According to WC, CdP4 (P21/c) (remark: doubtful: it includes the strain energy of another functional's geometry) has an E_form of -0.07 eV atom⁻¹.

According to DFT (LDA), Al5 Nb1 Ru1 Ti1 (P4/mmm) (remark: doubtful: it includes the strain energy of another functional's geometry) has an E_form of -0.34 eV atom⁻¹.

At the hybrid DFT (HSE06) level, Ca2 F2 Fe2 O1 S2 (I4/mmm) shows an E_form of -2.37 eV atom⁻¹.

According to r2SCAN+SOC, Ba4SbAs (Cmcm) has an E_form of -1.06 eV atom⁻¹.

According to DFT-PBEsol, As1 In3 P2 (C2/m) has an E_form of -0.09 eV atom⁻¹.

At the DFT (r2SCAN) level, Fe2 Nb2 Pd1 Ti1 (I4mm) shows an E_form of -0.08 eV atom⁻¹.

At the DFT (LDA) level, Cu1 La1 Ni4 (F-43m) shows an E_form of -0.16 eV atom⁻¹. Experimentally, Cu1 La1 Ni4 (P6/mmm) has a formation enthalpy of -143.1 kJ/mol (298 K).

According to DFT (r2SCAN), C2 Ge1 Pb3 (Imm2) has an E_form of 1.08 eV atom⁻¹.

According to optB86b-vdW, As1 B5 Bi1 P2 Sb1 (P1) has an E_form of 0.13 eV atom⁻¹.

At the DFT-PBEsol level, Li2 Pb1 S3 (Imm2) shows an E_form of -0.71 eV atom⁻¹.

According to hybrid DFT (HSE06), Sr2CaRuSe6 (I4/m) has an E_form of -1.25 eV atom⁻¹.

According to hybrid DFT (HSE06), Al1 Ga1 In2 N2 P2 (Amm2) has an E_form of -0.22 eV atom⁻¹.

At the MACE-MPA-0 (machine-learned potential) level, Ba2 Lu1 O6 Zr1 (C2/m) shows an E_form of -3.18 eV atom⁻¹.

At the BLYP level, Ba2 Pd6 Sn3 Sr1 (C2/m) shows an E_form of -0.73 eV atom⁻¹.

According to SevenNet-l3i5 (machine-learned potential), Br6 Li3 Lu1 (R3) has an E_form of -1.74 eV atom⁻¹.

At the vdW-DF-cx level, Al5 Cu1 Y1 (P4/mmm) (remark: doubtful: it includes the strain energy of another functional's geometry) shows an E_form of -0.29 eV atom⁻¹.